SrRhSi3 in I4mm by r²SCAN → electrons per atom (filled shells, Rh 4d) 8.5, band centre from the Fermi level (filled shells, Rh 4d) -3.14 eV, electrons per atom (filled shells, Si 3p) 2.8, band centre from the Fermi level (filled shells, Si 3p) -3.46 eV
hexagonal HfNi2Sb in P63/mmc by r²SCAN → states at the Fermi level 0.66 per eV per atom
orthorhombic La11Mg9Ni4 in Cmmm by r²SCAN → states at the Fermi level per eV per atom of its element (La 5d) 1.24, states at the Fermi level per eV per atom of its element (La 4f) 0.11, states at the Fermi level per eV per atom of its element (Ni 3d) 0.29
orthorhombic MgRb2Se2 in Ibam by r2SCAN+rVV10 → electron mass (along c) 0.27 m_e, electron mass (along a) 0.27 m_e, electron mass (along b) 0.30 m_e